## O hopping along Si²⁺-Si³⁺-O at a Si(001)/SiO2 interface, model B (entry 15: Si-Si 2.32 Å, Si-O-Si 138°)
HSE06 hybrid DFT results
reaction energy ΔE for the diffusion step: 6.86 eV
diffusion barrier: 7.54 eV